Simulation summary

Compound & System & Functional & Remark & Quadrupole coupling C_Q of ⁷¹Ga [MHz] \\
\hline
amorphous indium-gallium oxide (1:2 In:Ga) & Ga atom (bonded to 5 O at 1.83 to 2.04 Å), pristine, quenched model 3 & LAK on r2SCAN geometries & such values missed their lab check; a learned potential made the glass & -19.5 \\
amorphous indium-gallium oxide (1:5 In:Ga) & Ga atom (bonded to 4 O at 1.79 to 1.91 Å) (the higher in coupling of 2 such), pristine, quenched model 4 & LAK on r2SCAN geometries & such values missed their lab check; a learned potential made the glass & 28.0 \\
amorphous gallium-zinc oxide (2:1 Ga:Zn) & Ga atom (bonded to 4 O; 3.08 Å from the defect) at an O vacancy (charge 0; the missing O was bonded to 2 Ga and 1 Zn; nearest metals Zn at 1.5 Å, Ga at 1.6 Å, Ga at 1.8 Å, Ga at 3.1 Å and Ga at 3.3 Å) & LAK on r2SCAN geometries & such values missed their lab check; a learned potential made the glass & -22.4 \\
amorphous gallium-zinc oxide (5:1 Ga:Zn) & Ga atom (bonded to 5 O; to 4 O without the defect; 2.56 Å from the defect) at interstitial H (charge +1; as a hydroxyl; nearest metals Ga at 2.5 Å, Ga at 2.6 Å, Ga at 2.6 Å, Ga at 2.7 Å and Ga at 3.3 Å) & LAK on r2SCAN geometries & such values missed their lab check; a learned potential made the glass; includes a lasting rearrangement of the glass & -13.3 \\